Simulation summary

When Ba2BiNbO6 (space group R-3) (no spin) is calculated with r2SCAN meta-GGA, the calculated density is 7.08 g/cm^3 and the energy of cohesion is 5.68 eV atom⁻¹.